Calculated properties

| formula | case | theory | remark | result |
|---|---|---|---|---|
| α-cristobalite SiO2(101) surface with 4.9 single silanols/nm² | etch step (*CH2)SiF(CH3)2 + H2O(g) → *CH3 + SiF(CH3)2(OH)(g) (H2O breaking the last Si-C back bond), simulation cell of 1.63 nm² | HSE06-D3(BJ)//r2SCAN+rVV10 with a CCSD(T) cluster correction | not checked against measurements | adsorption energy before reaction (negative if bound) -0.63 eV; reaction energy (from the separated reactants to the separated products) -0.55 eV; reaction energy (from the separated reactants to the adsorbed products, before desorption) -1.21 eV; desorption energy of the gaseous product 0.65 eV |
| bare m-WO3(001) | reaction ZnEt2 → ZnEt* + Et* (dissociative adsorption), A = 1.08 nm² per surface cell | rev-vdW-DF2//r2SCAN+rVV10 | not checked against measurements; crowded by its periodic images | adsorption energy before reaction (negative if bound) -0.77 eV |
| CaF2(111) | ligand transfer F* + SiHCl(CH3)2 → Cl* + SiHF(CH3)2, which hands Cl to a top Ca atom (originally bonded to 7 F), 1.52 nm² cell | ωB97M-V//r2SCAN+rVV10 | not checked against measurements | adsorption energy before reaction (negative if bound) -0.42 eV; reaction energy (from the separated reactants to the separated products) -0.58 eV; reaction energy (from the separated reactants to the adsorbed products, before desorption) -1.03 eV; desorption energy of the gaseous product 0.45 eV |
| MgF2(110) | ligand transfer F* + SiCl3(CH3) → Cl* + SiFCl2(CH3), which hands Cl to a top Mg atom (originally bonded to 5 F), 1.58 nm² cell | RPBE//r2SCAN+rVV10 | not checked against measurements | adsorption energy before reaction (negative if bound) 0.06 eV; reaction energy (from the separated reactants to the adsorbed products, before desorption) 0.63 eV |
| NH2/NH-terminated β-Si3N4(0001) (6.0 NH2/nm², 6.0 NH/nm²) | etch step (*N)2(*NH)Ti(NH2) + HF(g) → (*N)2(*NH)TiF + NH3(g) (HF replacing NH2; Ti in place of the reacting Si atom), simulation cell of 1.50 nm² | HSE06-D3(BJ)//r2SCAN+rVV10 with a CCSD(T) cluster correction | not checked against measurements; a proton is already shared or passed in the adsorbed state | adsorption energy before reaction (negative if bound) -0.90 eV |
| H-covered Ge(001)-2×1 | reaction SiH4(g) + H* → SiH3* + H2(g) (exchange with a surface group; the molecule's Si atom gives one of its own H atoms to the leaving group, and takes the surface's) at a surface Sn atom next to Ge, A = 2.56 nm² per surface cell | rev-vdW-DF2//r2SCAN+rVV10 | not checked against measurements | adsorption energy before reaction (negative if bound) -0.19 eV; reaction energy (from the separated reactants to the separated products) -0.38 eV; reaction energy (from the separated reactants to the adsorbed products, before desorption) -0.42 eV; desorption energy of the gaseous product 0.05 eV |
| (01-12) facet of InF3 | ligand transfer F* + SiCl3(CH3) → Cl* + SiFCl2(CH3), which hands Cl to a top In atom (originally bonded to 6 F), surface area of 1.17 nm² per cell | HSE06-D3(BJ)//r2SCAN+rVV10 | not checked against measurements | adsorption energy before reaction (negative if bound) -0.53 eV; reaction energy (from the separated reactants to the separated products) -0.86 eV; reaction energy (from the separated reactants to the adsorbed products, before desorption) -1.16 eV; desorption energy of the gaseous product 0.30 eV |
| TiN(111) with a complete O monolayer in place of the next N and H on 33% of the O sites | reaction O-H* + AlMe3 → O-AlMe2* + CH4 (first ligand exchange), A = 0.93 nm² per surface cell | rev-vdW-DF2//r2SCAN+rVV10 | not checked against measurements | adsorption energy before reaction (negative if bound) -1.46 eV; reaction energy (from the separated reactants to the separated products) -1.91 eV; reaction energy (from the separated reactants to the separated products, at the best site found) -2.30 eV; reaction energy (from the separated reactants to the adsorbed products, before desorption) -2.05 eV; desorption energy of the gaseous product 0.14 eV |
| H-passivated GaN(0001), except at the reaction site | reaction N2H4(g) + Cl* → N2H3* + HCl(g) (exchange with a surface group; the molecule's H atom bonds to the surface group's Cl atom, and the rest of the molecule stays on the surface) at a surface Ga atom, H on 3 of every 4 surface atoms, including a neighbouring Ga, 1.05 nm² slab cell | ωB97M-V//r2SCAN+rVV10 | not checked against measurements | adsorption energy before reaction (negative if bound) -2.53 eV; reaction energy (from the separated reactants to the separated products) -0.20 eV |
| H/InN(000-1) | reaction SiH2(g) + H* → SiH3* (insertion in a surface bond) at a surface N atom, three out of four top-layer atoms carry H, 1.30 nm² simulation cell | rev-vdW-DF2//r2SCAN+rVV10 | not checked against measurements; a structure isn't fully relaxed | adsorption energy before reaction (negative if bound) -3.48 eV; reaction energy (from the separated reactants to the product) -2.99 eV |
| (10-10) facet of LaCl3 | ligand transfer Cl* + HCOOH → HCOO* + HCl, which hands HCOO to a top La atom (originally bonded to 8 Cl), surface area of 1.96 nm² per cell | r2SCAN+rVV10 | not checked against measurements | adsorption energy before reaction (negative if bound) -1.12 eV; reaction energy (from the separated reactants to the separated products) -0.33 eV; reaction energy (from the separated reactants to the adsorbed products, before desorption) -0.54 eV; desorption energy of the gaseous product 0.22 eV |
| Si(110), with one H on each top Si atom | etch step H2O2(g) → H2O (near the surface, with no covalent bond to it) + O (on the site's own Si and its neighbour H), with the surface's Si-H (the named bond) parted (the first reaction of H2O2 near the Si-H end group's bond of (*Si)(*SiH)2SiH), 1.25 nm² cell | RPBE//r2SCAN+rVV10 | not checked against measurements | adsorption energy before reaction (negative if bound) 0.08 eV; reaction energy (from the separated reactants to the product) -3.82 eV |
| otherwise H-covered diamond(110) | reaction C2H4(g) → C2H4* (addition to dangling bonds; one C atom bonds to the bare site) at a bare C atom, a neighbouring C bears H, 1.07 nm² cell | rev-vdW-DF2//r2SCAN+rVV10 | not checked against measurements | adsorption energy before reaction (negative if bound) -0.21 eV; reaction energy (from the separated reactants to the product) 0.04 eV |
| hydroxylated β-Ga2O3(010) surface (5.8 terminal OH nm⁻², 5.8 bridging OH nm⁻²) | reaction O-H* + AlCl3 → O-AlCl2* + HCl (first ligand exchange), A = 1.37 nm² per surface cell | HSE06-D3(BJ)//r2SCAN+rVV10 | not checked against measurements | adsorption energy before reaction (negative if bound) -2.52 eV; reaction energy (from the separated reactants to the separated products) -1.70 eV; reaction energy (from the separated reactants to the separated products, at the best site found) -2.54 eV; reaction energy (from the separated reactants to the adsorbed products, before desorption) -2.19 eV; desorption energy of the gaseous product 0.49 eV |
| m-ZrO2(-111) with a fluorinated surface holding 18.0 F atoms per nm² | etch step HCl(g) → Cl (on 1 Zr) + H (on 1 O), with the surface's Zr-F, Zr-F and Zr-F formed, and F-Zr, Zr-F and Zr-F parted (HCl splitting its H-Cl bond, starting over Zr and O), simulation cell of 1.33 nm² | RPBE//r2SCAN+rVV10 | not checked against measurements; the surface is metastable, as it has a lower form | adsorption energy before reaction (negative if bound) 0.29 eV; reaction energy (from the separated reactants to the product) 1.72 eV |
| LiF(100) | ligand transfer F* + AlCl(CH3)2 → Cl* + AlF(CH3)2, which hands Cl to a top Li atom (originally bonded to 5 F), 1.18 nm² cell | r2SCAN+rVV10 | not checked against measurements | adsorption energy before reaction (negative if bound) -1.44 eV; reaction energy (from the separated reactants to the separated products) 0.08 eV |
| pristine InP(110) surface | reaction N2H4 → NHNH2* + H* (dissociative adsorption), A = 1.47 nm² per surface cell | RPBE//r2SCAN+rVV10 | not checked against measurements | adsorption energy before reaction (negative if bound) -0.70 eV; reaction energy (from the separated reactants to the product) 0.10 eV; reaction energy (from the separated reactants to the product, at the best site found) 0.02 eV |
| F-terminated α-Al2O3(0001) (10.2 F/nm²) | ligand transfer F* + SiCl3(CH3) → Cl* + SiFCl2(CH3), which hands Cl to a top Al atom (originally bonded to 2 O and 2 F), surface area of 1.37 nm² per cell | r2SCAN+rVV10 | not checked against measurements; the starting site has a lower form | adsorption energy before reaction (negative if bound) -0.54 eV; reaction energy (from the separated reactants to the separated products) -0.32 eV; reaction energy (from the separated reactants to the adsorbed products, before desorption) -0.57 eV; desorption energy of the gaseous product 0.25 eV |
| NH2/H-terminated AlN(10-10) (one NH2 per surface Al, one H per surface N) | reaction N-H* + Ti(NMe2)4 → N-Ti(NMe2)3* + HNMe2 (first ligand exchange), in-plane supercell area of 0.93 nm² | r2SCAN+rVV10 | not checked against measurements | adsorption energy before reaction (negative if bound) -0.90 eV; reaction energy (from the separated reactants to the separated products, at the best site found) -0.48 eV |
| clean (110) surface of InAs | reaction Zn(C2H5)2(g) → ZnC2H5* + C2H5* (dissociative adsorption; ZnC2H5 goes to the As atom and C2H5 to the In atom) at two bonded surface atoms (bare In and bare As), A = 1.57 nm² per surface cell | ωB97M-V//r2SCAN+rVV10 | not checked against measurements | adsorption energy before reaction (negative if bound) -1.02 eV; reaction energy (from the separated reactants to the product) -1.29 eV |
| pristine AlAs(110) | reaction NH3(g) → NH2* + H* (dissociative adsorption; NH2 goes to the Al atom and H to the As atom) at two bonded surface atoms (bare Al and bare As), in-plane supercell area of 1.36 nm² | rev-vdW-DF2//r2SCAN+rVV10 | not checked against measurements | adsorption energy before reaction (negative if bound) -1.61 eV; reaction energy (from the separated reactants to the product) -0.31 eV |
| bare Ge(100), with buckled dimers (p(2×2)) | etch step COF2(g) → COF (on 1 Ge) + F (on 1 Ge) (COF2 breaking its C-F bond), 1.28 nm² cell | rev-vdW-DF2//r2SCAN+rVV10 | not checked against measurements; the adsorbed state is a chemically bound adduct; the path starts from an adduct | adsorption energy before reaction (negative if bound) -0.44 eV |
| 4H-SiC(0001), with one H on each top Si atom | etch step (*C)SiF3 + HF(g) → *CH + SiF4(g) (HF breaking the last Si-C back bond; once the site has reacted with 2 HF), 0.98 nm² cell | RPBE//r2SCAN+rVV10 | not checked against measurements; on the hexagonally stacked one of this polytype's two terraces | adsorption energy before reaction (negative if bound) -0.04 eV |
| chlorinated monoclinic HfO2(-111), with 9.2 Cl per nm² | ligand transfer Cl* + Hdmae → dmae* + HCl (dmae = 2-dimethylaminoethoxide), which hands dmae to a top Hf atom (originally bonded to 4 O and 3 Cl), 1.31 nm² cell | HSE06-D3(BJ)//r2SCAN+rVV10 | not checked against measurements; includes the strain of a crowded layer | adsorption energy before reaction (negative if bound) -0.75 eV |